DFT-PBEsol gives SiGeN$_{2}$O [P1, #1] (biaxially strained by +0.75% in the (001) plane) a calculated VBM–CBM gap of 3.37 eV.

HISS gives SnNi$_{2}$Zr$_{2}$ [Cmmm, #65] a calculated VBM–CBM gap of 0.00 eV.